a free-standing (100) film of 6 cation layers cut from brookite (Pbca) TiO2, indexed on a 9.2 × 5.4 × 5.1 Å cell, with 1 × (3 O replaced by 2 N) on each face per 28 Å² cell by LDA on r2SCAN+rVV10 geometries (remark: not checked against measurements; these methods wrongly put other TiO2 phases below rutile) => energy relative to the bulk rutile (P42/mnm) phase and free NH3 and H2O at 0 K 1094.9 meV per cation, bulk energy difference ΔE (parent crystal minus P42/mnm rutile) -31.7 meV per cation